First-principles data

Q: What does r²SCAN give for rhodium in an interstitial position (Rh_i) in corundum (aluminum oxide) (defect charge of +3)?
A: The Bader charge of Al (one atom 3.7 Å from the defect's centre) is 2.51 e.